formula; space group; method; remark; result
GaMgLaGe2; P3m1, trigonal; DFT (r2SCAN); -; "La-5d N(EF) per eV per La atom 0.035; La-4f N(EF) per eV per La atom 0.015; Ga-4s N(EF) per eV per Ga atom 0.015; Ga-4p N(EF) per eV per Ga atom 0.010; Ge-4s N(EF) per eV per Ge atom 0.004; Ge-4p N(EF) per eV per Ge atom 0.034"
BiRu2La5; I4/mcm, tetragonal; DFT (r2SCAN); -; "Bi 6s orbital occupancy per atom 1.6; normalized first moment of the occupied Bi 6s projected density of states about EF -10.93 eV; Bi 6p orbital occupancy per atom 3.7; normalized first moment of the occupied Bi 6p projected density of states about EF -2.49 eV"
Zr2Pd2Ag; P4/mbm; DFT (r2SCAN); -; "Zr-4d N(EF) per eV per Zr atom 1.34; Pd-4d N(EF) per eV per Pd atom 0.16; Ag-4d N(EF) per eV per Ag atom 0.10"
Ga4PdMg5; P4/mmm, tetragonal; DFT (r2SCAN); -; Fermi-level density of states 0.31 per eV per atom
Zr6Hf3N; Cmc21, orthorhombic; DFT (r2SCAN); -; "shear modulus 59.5 GPa; Young's modulus E 151 GPa; transverse contraction ratio 0.27; D_calc 8.60 g/cc; hydrostatic bulk modulus 111 GPa; elastic anisotropy index Aᵁ 0.01"
FeNi2Rh3; Cmmm; DFT (r2SCAN); -; calculated band-gap energy 0.00 eV
YHo2Rb3S6; C2/m, monoclinic; hybrid DFT (HSE06); 4f levels left out; calculated Eg (direct) 3.64 eV
ordered Hf0.5Ti0.5V2; F-43m, cubic; DFT (r2SCAN); -; ΔHf 0.07 eV/atom
Sr3PuO6; R-3; r²SCAN+U; -; "magnitude of the Pu spin magnetic moment with spin-orbit coupling 1.99 Bohr magnetons; net spin moment μS from a spin-orbit calculation 1.91 μB per formula unit"
Zr2Ba5N6; P-1, triclinic; r²SCAN shifted to the HSE06 gap; -; "principal refractive index at 589 nm (axis inclined 48° to c) 2.63; refractive index n at 14° from [010] (λ = 589 nm) 2.66; n(589 nm) at 36° from the a axis 2.74"
Fr2Te; Fm-3m, cubic; r²SCAN+rVV10; -; "hydrostatic pressure coefficient of the energy gap 78.9 meV/GPa; calculated bandgap volume deformation potential αV -0.92 eV; calculated slope of the minimum direct gap vs. ln(V/V0) -2.48 eV; hydrostatic bulk modulus 11.7 GPa"
GaRhYCa; Amm2, orthorhombic; DFT (r2SCAN); -; "σ_abs/V for a small spherical nanoparticle in water at λ = 400–700 nm 20 μm²/μm³; σ_abs/V for a small spherical nanoparticle in water at λ = 700–1350 nm 5.5 μm²/μm³"
Ca2MgPt3Si4; P-4m2; DFT (r2SCAN); -; calculated energy gap including spin-orbit interaction 0.00 eV
Bi2FeHf3Sc3; P-62m, hexagonal; DFT (r2SCAN); -; magnetic moment per atom 0.35 μB/atom
C7H12O10SZn; Cc, monoclinic; r²SCAN+rVV10; -; energy separation between the two highest valence bands 0.00 eV
ordered FrBr0.375Cl0.625; R-3m, rhombohedral; r²SCAN+rVV10; -; "Vzz at the Br nucleus 0.35 ×10²¹ V/m²; quadrupole asymmetry parameter for bromine 0.87; magnitude of the Br quadrupole coupling constant 2.59 MHz; highest pure quadrupole resonance frequency of bromine 1.45 MHz"